crystal & symmetry & method & remark & energy of mixing ΔE_mix (reference states: InSnSb and InPbSb, both in space group P3m1) [meV atom⁻¹] \\
\hline
indium tin lead antimonide (In₃Sn₂PbSb₃) & R3 & revTPSS & doubtful: it includes the strain energy of another functional's geometry & 2.482 \\